Computed values

Compound & Functional & Reaction energy of the hop [eV] & Migration energy [eV] \\
\hline
Sb migrating at the Si(001)–SiO2 boundary (path Si⁰→Si³⁺→O, model A, entry #1, r(Si–Si) = 2.39 Å, θ(Si–O–Si) = 118°) & HSE06 (CP2K, on a learned potential's structure) & 0.709 & 1.39 \\
S hopping along Sn(for Si³⁺)-Se(for O)-Ge(for Si⁴⁺) at a Si(111)/SiO2 interface, model A (across 20: Si-O-Si 140°) & PET-MAD (a learned potential) & 0.0587 & 0.229 \\